Q: What does DFT-PBE give for SiC3 (P-4m2)?
A: The formation energy per atom is 0.40 eV per atom.

Q: What does DFT (LDA) give for Ta2MoCo (Fm-3m) (remark: doubtful: it includes the strain energy of another functional's geometry)?
A: The formation energy per atom is -0.11 eV per atom.

Q: What does PET-OMat-S (machine-learned potential) give for BAlSb2 (P3m1)?
A: The formation energy per atom is 0.32 eV per atom.

Q: What does PET-OMat-S (machine-learned potential) give for TiGeSi (F222)?
A: The formation energy per atom is -0.46 eV per atom.

Q: What does MS2 give for WMoSe4 (P-6m2) (remark: doubtful: it includes the strain energy of another functional's geometry)?
A: The formation energy per atom is -0.63 eV per atom.

Task: estimate the DFT-PBE result for ZrNbCN (Pmmm) (superlattice with 3/3 periodicity).
Answer: formation energy per atom -1.10 eV per atom

Q: What does PBEsol+D3(BJ) give for MgSn2I3Br3 (P31m) (superlattice with 1/1 periodicity) (remark: doubtful: it includes the strain energy of another functional's geometry)?
A: The formation energy per atom is -1.17 eV per atom.

Q: What does rev-vdW-DF2 give for Sn4SSe3 (Pm)?
A: The formation energy per atom is -0.50 eV per atom.